DFT results

Task: estimate the r2SCAN+U+rVV10 result for orthorhombic CuSO4 (copper sulfate) [Pban, no. 50].
Answer: distance between the nearest sulfur and oxygen atoms 1.48 Å and distance between the nearest copper and oxygen atoms 1.96 Å

Task: estimate the DFT-r2SCAN result for monoclinic La2Mg3Sn2 [C2/m, no. 12].
Answer: La 5d orbital occupancy per atom 2.5, DOS-weighted average of E − EF over occupied La 5d states -1.58 eV, La 4f orbital occupancy per atom 0.1, DOS-weighted average of E − EF over occupied La 4f states -1.19 eV, Sn 5s orbital occupancy per atom 1.5 and DOS-weighted average of E − EF over occupied Sn 5s states -7.51 eV

Q: What does DFT-r2SCAN give for tetragonal GaRh2Zr [I4/mmm, no. 139]?
A: The shear modulus is 75.3 GPa, the Young's modulus is 200 GPa, the Poisson's ratio is 0.33, the volumetric mass density is 9.82 g/cm3, the bulk modulus of elasticity is 197 GPa and the A^U is 0.82.

Q: What does r2SCAN+U give for monoclinic BF5V [C2/c, no. 15]?
A: The mean atoms-in-molecules (AIM) basin volume for V is 10.8 Å3, the mean atoms-in-molecules (AIM) basin volume for B is 1.0 Å3 and the mean atoms-in-molecules (AIM) basin volume for F is 15.3 Å3.

Task: estimate the DFT-r2SCAN result for tetragonal F8Rb3Te [I-42m, no. 121].
Answer: electron effective mass mn* (density of states) 4.4 m0, CB effective density of states at 300 K 2.3e+20 per cm³, CB1–CB2 separation within the CBM spin channel 4.57 eV, hole mass 11 m0, m*_DOS,h 13 m0 and effective density of states in the valence band at 300 K 1.2e+21 per cm³

Q: What does DFT-HSE06 give for monoclinic F7Li4Ni2O [Cm, no. 8]?
A: The computed direct gap Eg^dir is 2.99 eV.

Task: estimate the DFT-r2SCAN result for hexagonal Ba6GeSn2 [P-62m, no. 189].
Answer: distance between the nearest barium and tin atoms 3.48 Å and distance between the nearest barium and germanium atoms 3.50 Å

Task: estimate the r2SCAN+U result for trigonal NiO6PtRh [P-31c, no. 163].
Answer: ⟨q_Bader⟩(Ni) 1.44 e, ⟨q_Bader⟩(Pt) 1.80 e, ⟨q_Bader⟩(Rh) 1.79 e and ⟨q_Bader⟩(O) -0.84 e

Q: What does DFT-r2SCAN give for hexagonal Mg7Sn [P-6m2, no. 187]?
A: The Sn 5s orbital occupancy per atom is 1.9, the DOS-weighted average of E − EF over occupied Sn 5s states is -7.52 eV, the Sn 5p orbital occupancy per atom is 4.1 and the DOS-weighted average of E − EF over occupied Sn 5p states is -2.99 eV.

Q: What does r2SCAN+U give for triclinic CuO8Rb6Si2 [P-1, no. 2]?
A: The antiferromagnetic ordering temperature is 1.7 K, the molecular-field ordering temperature is 3.2 K, the TCW is -3.0 K, the spin-wave bandwidth is 1.7 meV, the highest magnon speed is 1.6 km s⁻¹ and the minimum magnon velocity v_min is 0.20 km s⁻¹.

Q: What does DFT-r2SCAN give for orthorhombic Rh2YZn10 [Fmmm, no. 69]?
A: The ΔEf is -0.30 eV atom⁻¹.

Task: estimate the r2SCAN+rVV10 shifted to the HSE06 gap result for monoclinic S4TaY [C2/c, no. 15].
Answer: refractive index nb at 589 nm 2.90, refractive index n for 589 nm light polarised normal to (001) 2.92 and refractive index for 589 nm light polarised parallel to the a-axis 3.23